* Ta4NbMo3 in Pmmm, orthorhombic, neutral O_i center, 32-atom host supercell, chemical potentials taken from the elemental phases: PBEsol defect formation enthalpy ΔH_f -2.52 eV